Calculations on polar o-HfO2 with 18.8% of the cations replaced by Al and 4.69% of the O sites left vacant as compensation (zero stress, one Hf26Al6O61 special quasirandom structure (SQS)) with PBEsol (remark: not checked against measurements; the polar phase is strongly distorted) yield a ⟨ε_∞⟩ of 4.79.

With r2SCAN ΔSCF on r2SCAN+rVV10 geometries, we obtain for a Cl atom (bonded to Mo, and to Hf of the surface; accepting an H bond from O) of intact adsorbed MoOCl4 on amorphous HfO2 bearing 6.7 OH groups per square nanometer (θ = 0.84 nm⁻²) (remark: not checked against measurements; one small patch, and a learned potential made the glass; at best metastable, as a reacted form is lower; a bond of the surface opens) a Cl 2p3/2 core-level shift with respect to Mo-bound Cl in gaseous MoOCl4 of -2.54 eV, an initial-state component of the Cl 2p3/2 binding energy shift with respect to Cl bound to Mo in gaseous MoOCl4 of -1.57 eV and a Cl 2p3/2 final-state shift (screening part only) vs. Mo-bonded Cl in MoOCl4(g) of -0.97 eV.